## amorphous ZrO2 with a CrCu metal gate
DFT (r2SCAN) results
remark: a learned potential made the glass; this method failed a lab check: effective work function on HfO₂
effective work function: 4.05 eV

## MgPd(100)/tetragonal BaTiO3(100)
r²SCAN+rVV10 results
shortest distance across: 2.00 Å
interface dipole: -1.18 eV

## rhombohedral BaTiO3(11-20) on a CuGaSe2(110) substrate
r²SCAN+rVV10 with HSE06 band edges results
valence offset (film less substrate): -3.05 eV
conduction offset (film less substrate): -0.744 eV

## BeS(110) on a PtP2(110) substrate
r²SCAN+rVV10 with HSE06 band edges results
valence offset (film less substrate): -1.30 eV
conduction offset (film less substrate): 1.02 eV

## R-3m B(11-20) on P3221 SiO2(01-11)
r²SCAN+rVV10 results
work of separation: 2.21 J/m²
shortest distance across: 1.40 Å
interface dipole: -0.275 eV

## Ga0.1875In0.8125As/Al0.1875In0.8125As heterojunction (substrate: In0.625Al0.375As(001))
HSE06 + spin-orbit coupling results
electron barrier from the first layer into the second: 0.220 eV
hole barrier from the first layer into the second: 0.108 eV
calculated first layer's gap: 0.412 eV
calculated second layer's gap: 0.740 eV

## HfSi2 in contact with Ge(111)
DFT (r2SCAN) results
interface energy: 0.731 J/m²

## GaP(110)/ZnSe(110)
r²SCAN+rVV10 results
work of separation: 1.50 J/m²
shortest distance across: 2.33 Å
interface dipole: 0.0635 eV

## Ca4P2O(001) on a GdNbO4(110) substrate
r²SCAN+rVV10 with HSE06 band edges results
remark: 4f levels left out
valence offset (film less substrate): 4.30 eV
conduction offset (film less substrate): 1.15 eV

## R3m GeTe(11-20) on I-42d CuAlS2(110)
r²SCAN+rVV10 with HSE06 band edges results
valence offset (film less substrate): 1.05 eV
conduction offset (film less substrate): -1.38 eV

## Bi12GeO20(100) on a TaON(100) substrate
r²SCAN+rVV10 with HSE06 band edges results
valence offset (film less substrate): -0.215 eV
conduction offset (film less substrate): 0.0786 eV

## Ag3Sn(001)/LiBr(100)
r²SCAN+rVV10 results
remark: this method failed a lab check: work of separation
work of separation: 0.313 J/m²

## Mo3Al2C(100)/BaAg5(0001)
r²SCAN+rVV10 results
work of separation: 2.44 J/m²
shortest distance across: 2.21 Å
contact potential: 0.174 eV

## Pd2Si(10-10)/TiSi2(001) (Cmcm)
r²SCAN+rVV10 results
work of separation: 3.45 J/m²
shortest distance across: 2.28 Å
contact potential: 0.0874 eV

## Ir(001)/ThO2(110) interface
r²SCAN+rVV10 with HSE06 band edges results
electron barrier: 3.41 eV

## Ca2CdAs2 [Cm, No. 8]
HSE06 with spin-orbit coupling where it matters, averaged at 300 K, over all directions results
mean hole mass in HSE06: 0.40 mₑ

## Ta2GaC(0001)/Li3N(10-10)
r²SCAN+rVV10 results
shortest distance across: 1.91 Å
interface dipole: 3.45 eV

## tetragonal GeO2(100) on a CaTe(100) substrate
r²SCAN+rVV10 with HSE06 band edges results
valence offset (film less substrate): -2.96 eV
conduction offset (film less substrate): -1.24 eV

## MgF2(101) on a MoSe2(0001) substrate
r²SCAN+rVV10 with HSE06 band edges results
valence offset (film less substrate): -5.22 eV
conduction offset (film less substrate): 3.01 eV

## I4/mcm Mo2B(101) on Pnma GdAlO3(001)
r²SCAN+rVV10 results
remark: this method failed a lab check: work of separation
work of separation: 2.39 J/m²

## BaSnO3/KNbO3 on Ba0.5Pb0.5SnO3(001)
a dielectric-dependent hybrid + spin-orbit coupling results
hole barrier from the first layer into the second: -0.634 eV
calculated first layer's gap: 3.18 eV
calculated second layer's gap: 2.69 eV

## Rb2O(111) on a Bi2In4S9(100) substrate
r²SCAN+rVV10 with HSE06 band edges results
valence offset (film less substrate): 1.76 eV
conduction offset (film less substrate): 2.21 eV

## TmMg(100)/TiSi(110)
r²SCAN+rVV10 results
work of separation: 2.79 J/m²
shortest distance across: 2.71 Å
contact potential: -0.952 eV

## Fm-3m Pt(111) on Fd-3m C(111), fit 4
r²SCAN+rVV10 results
shortest distance across: 2.09 Å

## β-In0.25Al0.75GaO3/β-Ga1.5Al0.5O3 heterojunction (substrate: β-In0.25Al0.75GaO3(010))
a dielectric-dependent hybrid + spin-orbit coupling results
remark: this method failed a lab check: barrier for holes
hole barrier from the first layer into the second: -0.0480 eV

## BaMg2P2(0001)/Si(111)
r²SCAN+rVV10 results
shortest distance across: 2.37 Å

## GeSb2Te4(0001) on a WSe2(0001) substrate
r²SCAN+rVV10 with HSE06 band edges results
valence offset (film less substrate): 0.382 eV
conduction offset (film less substrate): -0.806 eV

## P4/nmm CaHI(001) on Pm-3m BaSnO3(100)
r²SCAN+rVV10 with HSE06 band edges results
valence offset (film less substrate): -0.671 eV
conduction offset (film less substrate): 0.658 eV

## Fm-3m Cu(111) on C2/c LaNbO4(010)
r²SCAN+rVV10 results
shortest distance across: 2.07 Å
interface dipole: 1.19 eV

## TaB(001)/SnSb2Te4(0001)
r²SCAN+rVV10 results
remark: this method failed a lab check: work of separation
work of separation: 1.44 J/m²

## Pm-3m CsAu(110) on Pmc21 AlInN2(100) [wurtzite (11-20)]
r²SCAN+rVV10 results
work of separation: 0.731 J/m²
shortest distance across: 2.46 Å
interface dipole: -2.75 eV

## Sm2O2S(01-11) on a Bi2SiO5(100) substrate
r²SCAN+rVV10 with HSE06 band edges results
remark: 4f levels left out
valence offset (film less substrate): 0.957 eV
conduction offset (film less substrate): 1.15 eV